Simulation summary

When KLiZrF6 in F-43m, No. 216 is calculated with HSE, the computed E_g^dir is 9.08 eV.
We ran r²SCAN on ScAg2 in I4/mmm, No. 139 and found that its r2SCAN square-wire resistivity ρ (w = 8 nm, T = 300 K) is 22.8 uOhm cm.
We ran PBEsol, at 300 K with vibrations on Lu4PdGa12 in Im-3m, No. 229 and found that its PBEsol volume at room temperature including vibrational effects is 17.73 Å³/atom.
When KLaMo2O6 in Fm-3m, No. 225 is calculated with r²SCAN, the atomic volume is 12.5 Å³/atom.